Simulation summary

According to r2SCAN+rVV10, Y4Mn5Al3 [C2/m] (remark: the magnetic order is undecided) has a net magnetic moment μ of 0.00 μB/atom.
At the DFT-PBE level, the cesium sodium lutetium hydride Cs₂NaLuH₆ [Fm-3m, #225] shows a net magnetic moment μ of 0.00 μB/atom.
At the r2SCAN+U level, the aluminum vanadium oxide AlVO₄ [I-4, #82] shows a net magnetic moment μ of 0.00 μB/atom.
At the r2SCAN+U+rVV10 level, MnNbBr6 [Pnnm] (remark: the magnetic order is undecided) shows a net magnetic moment μ of 0.50 μB/atom.
At the DFT-r2SCAN level, the hafnium nickel zinc hydride Hf₃Ni₃Zn₃H₂ [P-62m, #189] shows a net magnetic moment μ of 0.00 μB/atom.
According to DFT-r2SCAN, LiCuMnSe2 [I-4] has a net magnetic moment μ of 0.00 μB/atom.
According to DFT-r2SCAN, the sodium gadolinium mercury oxide NaGdHgO₃ [P2₁/m, #11] has a net magnetic moment μ of 0.00 μB/atom.
At the DFT-r2SCAN level, the potassium platinum sulfide K₂PtS [P-3m1, #164] shows a net magnetic moment μ of 0.00 μB/atom.
At the r2SCAN+rVV10 level, CsAlSiO₄ [P6₃, #173] shows a net magnetic moment μ of 0.00 μB/atom.
According to DFT-r2SCAN, K₂Co₂Sb₂Cl [I4/mmm, #139] has a net magnetic moment μ of 0.00 μB/atom.
At the r2SCAN+rVV10 level, Ca2PbI6 [P-3m1] shows a net magnetic moment μ of 0.00 μB/atom.
At the DFT-r2SCAN level, the thorium manganese carbide ThMn₂C₂ [P-3m1, #164] shows a net magnetic moment μ of 0.00 μB/atom.
According to DFT-PBE, NaOCN [P2₁3, #198] has a net magnetic moment μ of 0.00 μB/atom.
At the DFT-r2SCAN level, intermetallic Na₂PtPb₃ [Cmcm, #63] shows a net magnetic moment μ of 0.00 μB/atom.
At the r2SCANh level, the calcium zinc arsenide CaZn₂As₂ [P-3m1, #164] shows a net magnetic moment μ of 0.00 μB/atom.
At the r2SCAN+D4 level, HfTeSe [P3m1, #156] shows a net magnetic moment μ of 0.00 μB/atom.
At the r2SCAN+D3 level, the strontium gallium selenide SrGa₂Se₄ [Cccm, #66] shows a net magnetic moment μ of 0.00 μB/atom.
At the DFT-r2SCAN level, the radium zinc phosphide RaZn₂P₂ [Pnma, #62] shows a net magnetic moment μ of 0.00 μB/atom.
At the DFT-PBEsol level, ThCoH3 [Cmcm] shows a net magnetic moment μ of 0.00 μB/atom.
According to r2SCAN+rVV10, AgCoCl3 [R32] has a net magnetic moment μ of 0.00 μB/atom.
According to DFT-r2SCAN, intermetallic MoRu₃Ga₂ [P-3m1, #164] has a net magnetic moment μ of 0.00 μB/atom.
At the DFT-PBE level, the copper tantalum sulfide CuTaS₂ [P6₃mc, #186] shows a net magnetic moment μ of 0.00 μB/atom.
At the r2SCAN+rVV10 level, NaSbS₂ [Cc, #9] shows a net magnetic moment μ of 0.00 μB/atom.
According to DFT-PBE, the manganese sulfide MnS₂ [P2₁/m, #11] has a net magnetic moment μ of 0.00 μB/atom.
According to DFT-PBE, the sodium strontium antimonide NaSrSb [Pnma, #62] has a net magnetic moment μ of 0.00 μB/atom.
At the DFT-PBE level, Pb₄O₃Br₂ [P4₂/mcm, #132] shows a net magnetic moment μ of 0.00 μB/atom.
At the DFT-r2SCAN level, intermetallic Hf₂Zr₃Cu₃ [P6₃/mcm, #193] shows a net magnetic moment μ of 0.20 μB/atom.
According to DFT-r2SCAN, intermetallic CsRhPb₄ [I4/mcm, #140] has a net magnetic moment μ of 0.00 μB/atom.
At the DFT-r2SCAN level, Ti2SnSb [P-6m2] shows a net magnetic moment μ of 0.00 μB/atom.
According to r2SCAN+rVV10, CsRbNb2O6 [Amm2] has a net magnetic moment μ of 0.00 μB/atom.
According to DFT-r2SCAN, Cu2MnO4 [P21/c] has a net magnetic moment μ of 0.14 μB/atom.
According to DFT-HSE06, NaHgP [P63/mmc] has a net magnetic moment μ of 0.00 μB/atom.